{"formula": "the reaction Ru(PhEt)(chd)* → Ru(cyclo[CH2CHCHCHCHCH])(PhEt)* + H* on Ru(0001) precovered with 1.3 PhEt per nm²", "case": "1.59 nm² cell, PhEt: ethylbenzene, chd: 1,3-cyclohexadiene", "xc": "harmonic transition-state theory on optB88-vdW//rev-vdW-DF2", "remark": "the same calculation in rev-vdW-DF2 missed its lab check on clean surfaces' barriers; may be too fast, as any rise to the separated fragments isn't counted", "log10 of the forward rate constant in s⁻¹ at 200 °C": 6.9, "log10 of the forward rate constant in s⁻¹ at 300 °C": 7.9, "log10 of the forward rate constant in s⁻¹ at 400 °C": 8.7}